We ran HSE06 ΔSCF on r2SCAN+rVV10 geometries on a surface As atom (bonded to H and 3 Ga; 0.4 Å below the adsorbate-free surface's top heavy atom) beside the adsorbed product of the step H2S → SH* + H* (H2S dissociates at a bond to H) on clean (110) surface of GaAs (adsorbed at a surface density of 0.74 × 10¹⁴ per cm²) (remark: its lab check passed, but had no case like this; the product may have lower forms) and found that its XPS chemical shift of As 3d5/2 from the substrate component is 0.62 eV.
When a 4-atom Pd cluster on a free monolayer of MoS2, with one top S in 16 missing (lowest form found, unreacted with the surface) is calculated with rev-vdW-DF2 (remark: the same calculation in r2SCAN+rVV10 missed its lab check; each separated part has a vacancy of its own; the flat form isn't level), the −E_form per atom of the adsorbed cluster, relative to isolated adatoms (positive = stable) is -1.17 eV, the detachment energy of one atom to an isolated adatom is -1.33 eV and the fragmentation energy, N → 2 + 2 atoms, both fragments adsorbed is -1.11 eV.
When the gas-phase dissociation PtCl2(PMe3) → PtCl(PMe3) + Cl is calculated with r2SCAN-D4//ωB97X-D3(BJ) (remark: not checked against measurements; includes a large, rough spin-orbit shift), the bond dissociation energy (BDE) at 0 K is 3.69 eV.
When Fe on Ga's site next to S on O's site in beta-Ga2O3 in C2/m (charge +2, spin 5/2, on the O site with 3 Ga at a mean 1.91 Å and the Ga site with 6 O at a mean 2.00 Å, about C1 symmetry, nucleus: Fe with 5 O at 1.94 to 2.10 Å and 1 S at 2.63 Å, part of the defect and with the most spin) is calculated with HSE (remark: transition-metal guests' couplings missed their lab check; the orbital term is left out, and may be large), the A_iso(⁵⁷Fe) is -19.5 MHz and the ⁵⁷Fe dipolar hyperfine parameter A_dip (A∥ = A_iso + 2A_dip) is -0.14 MHz.
When the H_i–Ta_Hf pair in ordered Hf0.5Zr0.5O2 in Pc (total spin moment of 1 μB in the +1 charge state and 0 μB in the 0 charge state, with a metastable structure in the +1 charge state) is calculated with DD-r2SCAN (remark: one charge is never the lowest (negative U); a lower electronic state was found; one vibration describes it poorly; the host also self-traps holes; such values missed their lab check), the free-to-bound emission linewidth at 0 K (hole capture in charge state 0) is 0.56 eV.
When the point defect Mn_i in ordered AlSb0.5As0.5 in P-4m2 (ordered phase of the alloy) is calculated with r2SCAN+rVV10 with HSE06 band edges (remark: a lower state may be missing; a further charge may be stable), the highest stable charge state is 2 e and the lowest stable charge state is 0.00 e.
We ran HSE06 on r2SCAN geometries on an O atom (bonded to 1 In, 1 Ga and 1 Zn; 2.84 Å from the defect) at interstitial H (charge -1; as H on metal; nearest metals Ga at 1.7 Å, In at 2.1 Å, Zn at 3.5 Å, Ga at 3.6 Å and Ga at 3.8 Å) in amorphous 1:2:1 indium-gallium-zinc oxide (remark: such values missed their lab check; a learned potential made the glass; usually not the lowest form at this charge; includes a lasting rearrangement of the glass) and found that its ¹⁷O C_Q is 4.77 MHz.
When C on Bi's site in Aurivillius-phase SrBi2Ta2O9 in Cmc21 is calculated with DD-RSH-CAM (remark: a charge may not be stable; a further charge may be stable; this method missed its lab check), the highest stable charge state is 1 e and the lowest stable charge state is -1 e.
When O_i near the a-ZrO2/a-Al2O3 interface (in amorphous Al2O3, 0.9 Å away from interface 1, relaxed coordination 2 × Al + 1 × Zr in charge state +2 and 3 × Al in charge state -2) is calculated with TASK (remark: one site in one model; a metastable level in HSE06; the defect moves or rebonds away from this site; its depth differs with its charge; the same calculation in HSE06 missed its lab check), the 0/-1 CTL referenced to the VBM of amorphous ZrO2 is 1.96 eV.
We ran ωB97X-D3(BJ) on the gas-phase reaction CH3C(O)OH + SiCl(OSiH3)3 → HCl + Si(OSiH3)3(OC(O)(CH3)) (second reactant: a molecular model of a chloride; surface modeled: silica) and found that its entropy of reaction at 298 K and 1 bar is -47.1 J/(mol K).
When the point defect Ni_Ta in θ-TaN is calculated with RPBE (remark: not checked against measurements), the algebraically smallest eigenvalue of P_ij, the elastic dipole tensor (positive if the crystal expands) is -10.5 eV, the middle principal value of the elastic dipole tensor P_ij (positive = expands the crystal) is -1.6 eV and the largest eigenvalue of the defect force-dipole tensor (positive when the defect expands the lattice) is -1.6 eV.
We ran RPBE on rescaled rev-vdW-DF2 geometries on interstitial silicon just below the rhodium (110) surface (areal silicon concentration 1.6 nm⁻², lowest-energy configuration with the atom 2.15–4.3 Å below the surface) (remark: the same calculation in rev-vdW-DF2 missed its lab check on pure metals; metastable, as a structure with a displaced host atom lies over 1 eV lower) and found that its absorption energy (Si taken from solid Si, negative if exothermic) is 1.46 eV and its relative energy vs. surface Si is 3.25 eV.
When an O atom (bonded to 3 In at 2.05 to 2.11 Å) in amorphous indium gallium oxide with an atomic In:Ga ratio of 2:1 (quenched structure 3, no defects) is calculated with r2SCAN with semicore states (remark: such values missed their lab check; a learned potential made the glass), the ¹⁷O C_Q is 4.83 MHz.
We ran r2SCAN+rVV10 on a rearranged form of bare C54-TiSi2(001), after adsorbing 5.1 N per nm² (1.57 nm² cell) (remark: a rebuilt layer, which a real surface needn't reach) and found that its mean net Bader charge of added N with 2 Si and 2 Ti neighbors is -2.19 e, its mean N-Ti bond length for added N bonded to 2 Si and 2 Ti is 2.214 Å and its average N–Si bond distance of added N atoms bonded to 2 Si and 2 Ti is 1.743 Å.
When Be-doped polar orthorhombic ZrO2 (Pca2₁) with Be on 3.12% of cation sites and charge-compensating vacancies on 1.56% of O sites (film constrained in plane to the (001) net of the polar phase, biaxially strained by +2%, own lowest-energy orientation, alloy modeled by one Zr31BeO63 SQS) is calculated with GGA-PBEsol (remark: not checked against measurements), the shortest lattice parameter of the pseudocubic cell is 4.998 Å, the b_pc (a_pc ≤ b_pc ≤ c_pc) is 5.170 Å and the largest of the three pseudocubic cell lengths is 5.358 Å.
When a shorted thin-film capacitor of wurtzite-structured AlN(0001) with Ti-terminated TiN(111) as top and bottom electrodes (8 cation planes thick, rock-salt TiN strained to fit the film, abrupt single-domain model, with 1/3 N removed for each outermost cation at its top interface, polarized toward the top interface, at the interface that the polarization points away from) is calculated with r2SCAN+rVV10 (remark: not checked against measurements), the surface density of contacts between the film's N and the electrode's Ti is 12.0 per nm², the d_min(N_film–Ti_electrode) is 2.04 Å, the mean separation of film N and electrode Ti atoms in contact across the interface is 2.04 Å, the surface density of contacts between the film's Al and the electrode's Ti is 36.0 per nm², the d_min(Al_film–Ti_electrode) is 3.17 Å and the mean separation of film Al and electrode Ti atoms in contact across the interface is 3.17 Å.
We ran PBEsol on HSE06 geometries on B on C's site next to Ge on Si's site in 4H-SiC in P63mc (4H polytype, charge +1, spin 1, on the hexagonal site of Si and the quasi-cubic site of C, about C1 symmetry, nucleus: Ge with 3 C at 1.94 to 1.96 Å and 1 B at 2.04 Å, part of the defect, 2.04 Å from the atom with the most spin) (remark: the ground state is unsure; the sign means little, as η is near 1) and found that its ⁷³Ge quadrupolar coupling constant is 13.4 MHz.
We ran LC-ωPBE-D3(BJ)/SMD//B3LYP-D4 with no outer waters on the aqueous conversion of [Ba(C2H6O7P2)(H2O)7] (tricapped trigonal prismatic, singlet, ligand bound by 2 phosphoryl O, protonated at alcohol O and phosphoryl O ×2) to [Ba(C2H6O7P2)(H2O)5] (dodecahedral, singlet, ligand bound by 1 alcohol OH and 2 phosphoryl O, protonated at coordinated alcohol O and phosphoryl O ×2) (balanced by liquid water; ligand, in any protonation state: 1-hydroxyethane-1,1-diphosphonate) (remark: not checked against measurements) and found that its standard Gibbs energy difference (products − reactants) at 25 °C is -21.0 kJ mol⁻¹.
We ran harmonic transition-state theory on RPBE//rev-vdW-DF2 on the dissociation of SiHI2* into SiI2* and H* on the Si-terminated HfSi(210) surface (lattice parameters b < c < a) and found that its log10 of the reverse rate coefficient in s⁻¹ per surface site at 300 °C, for unit coverages of the reacting species is 10.3.
When the reaction IrF6(g) + 1/2 Si3H8(g) → IrSi(cr) + 1/2 SiF4(g) + 4 HF(g) is calculated with CCSD(T) with measured sublimation enthalpies and rev-vdW-DF2's formation energy of the solid, the enthalpy change of the reaction at 298 K is -12.38 eV.
When an O atom (of a hydroxyl; neighbours In at 2.26 Å (which has 6 O), In at 2.30 Å (5 O), In at 2.33 Å (6 O); H at 1.007 Å; 1.01 Å from the defect) at interstitial H (charge +1; as a hydroxyl; nearest metals In at 2.6 Å, In at 2.7 Å, In at 2.8 Å, In at 2.9 Å and In at 3.0 Å) in amorphous indium zinc oxide with an atomic In:Zn ratio of 5:1 (broadening of 1 eV, energy axis shifted so the ZnO peak matches experiment) is calculated with r2SCAN with half a core hole (remark: not checked against measurements; a learned potential made the glass), the X-ray absorption cross-section σ at O K-edge peak 1 of 3 is 0.86 Mb, the X-ray absorption cross-section σ at the 2nd of 3 O K-edge peaks is 1.46 Mb and the O K-edge NEXAFS cross section at the 3rd of 3 maxima is 0.48 Mb.
We ran PBEsol ΔSCF on r2SCAN+rVV10 geometries on an F atom (bonded to Al of the surface; accepting an H bond from N) of reacted WF6 (split into F5H2NW (with NH2 from the slab, on N) and F (on Al)) on AlN(10-10), with one NH2 on each top Al and one H on each top N (coverage 1.08 per nm²) (remark: its lab check passed, but had no case like this; other products may be lower) and found that its F 1s BE (vs. E_vac of the adsorbate-free surface, one-point calibration to experiment) is 688.96 eV.
When a parallel bilayer of Bi2SeTe2 with its upper layer shifted 7/12 of the cell's long diagonal from AbCaB BcAbC stacking (sites lettered from the bottom, anions in capitals, AbCaB CaBcA is at 1/3) is calculated with r2SCAN+rVV10 (remark: not checked against measurements), the energy relative to AbCaB CaBcA stacking is 26.50 meV per unit cell and the interlayer separation measured between the facing planes of atoms is 3.328 Å.
We ran harmonic transition-state theory on rev-vdW-DF2 on the Al(C2H5)3* → Al(C2H5)2* + C2H5* step on a mixed Al/Ir-terminated IrAl(110) slab carrying 2.9 co-adsorbed PF3 per nm² (A = 1.02 nm²) (remark: this method missed its lab check on clean surfaces' barriers; the barrier may be far too high, as the path may not begin at the reactant's lowest pose; the saddle has no imaginary mode on a rigid slab; may be too fast, as any rise to the separated fragments isn't counted) and found that its log10(s_r) at 300 °C, with s_r the reactive sticking coefficient without blocking by the layer is -0.8.
When interstitial arsenic atom at a 90° Shockley partial dislocation in Si in Fd-3m (Burgers vector 1/6⟨112⟩, line along ⟨110⟩, glide plane (111), core structure: glide set, with the single-period reconstruction, one defect per 15.4 Å of line) is calculated with r²SCAN, the nearest-neighbor distance of As in bulk, q = 0 is 2.26 Å, the q_Löwdin(As), bulk, defect charge 0 is -0.04 e, the Hirshfeld-projected atomic moment of arsenic in the bulk for defect charge 0 is 0.35 μB and the relaxation volume in the bulk, charge state 0 is 19.9 Å^3.
When the Li_Zn–Al_Zn pair in InGaZnO4 in P2/m (Ga and Zn ordered in rows, charge +1, spin 1/2, about C1 symmetry, nucleus: O with 2 Ga at 1.85 to 2.12 Å and 2 Zn at 2.06 to 2.08 Å, 2.6 Å from the atom with the most spin) is calculated with HSE, the p contribution to the site's PAW-sphere spin magnetisation is 0.068 electrons.
When the reaction Si-Si + NH3 → Si-NH2 + H-Si of one molecule with one Si-Si bond in amorphous SiOₓ with x = 1.75 (modelled as Si40O70) (lowest found in a search over such bonds) is calculated with rev-vdW-DF2 on r2SCAN+rVV10 geometries (remark: the same calculation in r2SCAN+rVV10 missed its lab check on reaction energies; the glass is a bond-switching model), the E(product) − E(empty glass) − E(free molecule) is -0.69 eV.
We ran DD-RSH-CAM on the point defect Ru_Ga in ordered Ga0.75Al0.25P in P-43m (ordered phase of the alloy) (remark: less sure for a partly filled d or f shell) and found that its transition level ε(1+/0) measured from the VBM is 0.90 eV, its transition level ε(1+/0) measured down from the CBM is 1.47 eV, its transition level ε(0/1−) measured from the VBM is 1.50 eV, its transition level ε(0/1−) measured down from the CBM is 0.87 eV, its transition level ε(1−/2−) measured from the VBM is 2.02 eV and its transition level ε(1−/2−) measured down from the CBM is 0.35 eV.
We ran B3LYP-D4/C-PCM on the fourth transition state in the aqueous cleavage of the Ti-O bond of Ti(OH)3-OSi(OH)3 (a cluster model of a silicate of Ti) by H2O2 (keeping its O-O bond) (3 further explicit waters, etchant at 1 mol/L, a path on which the metal first binds the new group; at this point: H transfer) and found that its Ti(central)–O(leaving) bond length is 2.114 Å and its magnitude of the imaginary frequency ν‡ is 686 cm^-1.
When the reaction 5 MoO2Cl2(g) + 11 Si2Cl6(g) + 10 H2(g) → Mo5Si3(s) + 19 SiCl4(g) + 10 H2O(g) is calculated with RPBE//rev-vdW-DF2 (remark: this method missed its lab check, putting depositions too far uphill), the reaction energy from total electronic energies is -7.48 eV, the ΔG_rxn (200 °C, each gas at 1 bar) is -7.34 eV, the ΔG_rxn (300 °C, each gas at 1 bar) is -7.60 eV and the ΔG_rxn (400 °C, each gas at 1 bar) is -7.81 eV.
We ran r²SCAN on S on a Cu site at the metastable structure of the coincident-site interface of θ-CuAl2(001) (Al termination) with WC-type TaN(0001) (Ta termination) (substitutional on Cu (2.1 Å from the interface plane, one solute per 1.08 nm²), 3:15 commensurate cells, misorientation 15°, TaN strains 0.1% and -3.7%) (remark: not checked against measurements; an idealized interface, with no sites tried inside the TaN; the clean interface may be only metastable) and found that its segregation energy from its most stable form, off the lattice sites beside an empty Cu site, in bulk CuAl2 (negative if bound) is -1.19 eV.
We ran ωB97M-V/SMD//B3LYP-D4 on HF attack on a Si(GeH3)(SiH3)(OH)-GeH3 cluster representing SiGe with Si–Ge bond rupture in aqueous medium (3 extra explicit H2O, [etchant] = 1 M, associative pathway) (remark: this method missed its lab check; the change with temperature is unreliable; ωB97M-V's barriers for Ge and SiGe are far above those from measured etch rates) and found that its ΔG‡ at 80 °C (maximum rise in G from the reactants or any prior minimum) is 82.0 kJ mol⁻¹ and its log10 of the reaction rate per bond in 1/s from the Eyring equation at 80 °C with 1 M etchant is 0.7.